Calculated properties

Sr6In2Ga [Fmmm] by r2SCAN -> ΔH_f -0.35 eV atom⁻¹
K2LiP [Cmcm] by r2SCAN+rVV10 -> ΔH_f -0.51 eV atom⁻¹
Y6Si2SbSe3 [C2/m] by r2SCAN+rVV10 -> ΔH_f -1.61 eV atom⁻¹
SrY4S5 [C2/m] by r2SCAN -> ΔH_f -2.28 eV atom⁻¹
Na2Tl2P2Se6 [C2/m] by r2SCAN+rVV10 -> ΔH_f -0.55 eV atom⁻¹
ScZr5Ir6 [C2/m] by r2SCAN -> ΔH_f -0.92 eV atom⁻¹
Ta2MnRu5B2 [P4/mbm] by r2SCAN -> ΔH_f -0.51 eV atom⁻¹
Ac4Bi2N2S [C2/m] by r2SCAN+rVV10 -> ΔH_f -1.53 eV atom⁻¹
PaOTeI [R3m] by r2SCAN+rVV10 -> ΔH_f -2.06 eV atom⁻¹
BaMg2Ag [Cmcm] by r2SCAN -> ΔH_f -0.19 eV atom⁻¹
Na2SrNpF8 [I-4m2] by r2SCAN -> ΔH_f -3.77 eV atom⁻¹
Sc2W2Si2C [C2/m] by r2SCAN -> ΔH_f -0.52 eV atom⁻¹
HfIr2Pd [P4/mmm] by r2SCAN -> ΔH_f -0.77 eV atom⁻¹
CsLiRhF6 [P312] by r2SCAN -> ΔH_f -2.42 eV atom⁻¹
Y3O3Se [R-3] by r2SCAN -> ΔH_f -3.33 eV atom⁻¹
Fe3Ni2N [P4132] by r2SCAN -> ΔH_f -0.07 eV atom⁻¹
TiNb [P2_1/m] by r2SCAN -> ΔH_f 0.04 eV atom⁻¹
Ca2Cu2Al [C2/c] by r2SCAN -> ΔH_f -0.23 eV atom⁻¹
LaZn2GaAl [Imm2] by r2SCAN -> ΔH_f -0.54 eV atom⁻¹
MgTiAuIn [P4mm] by r2SCAN -> ΔH_f -0.36 eV atom⁻¹
Ba6Co11Ga2O26 [P-3m1] by r2SCAN+U -> ΔH_f -1.85 eV atom⁻¹
AgTeO4 [Cccm] by r2SCAN -> ΔH_f -0.65 eV atom⁻¹
RbAgGeF6 [P312] by r2SCAN -> ΔH_f -2.50 eV atom⁻¹
Tl2PdCl6 [Fm-3m] by r2SCAN+rVV10 -> ΔH_f -0.98 eV atom⁻¹
Cs2TlAlAs2 [Ibam] by r2SCAN+rVV10 -> ΔH_f -0.54 eV atom⁻¹
Sr3Mg7Au4 [C2/m] by r2SCAN -> ΔH_f -0.52 eV atom⁻¹
Y2HfAl9 [P4/mmm] by r2SCAN -> ΔH_f -0.43 eV atom⁻¹
C14H13O5P [P-1] by r2SCAN+rVV10 -> ΔH_f -0.43 eV atom⁻¹
B2 GdAg by r2SCAN -> ΔH_f -0.27 eV atom⁻¹
indium vanadate [I4_1/amd] by r2SCAN -> ΔH_f -2.22 eV atom⁻¹
Ba5Hg [C2/m] by r2SCAN -> ΔH_f -0.20 eV atom⁻¹
YFeBN [P4/nmm] by r2SCAN -> ΔH_f -1.08 eV atom⁻¹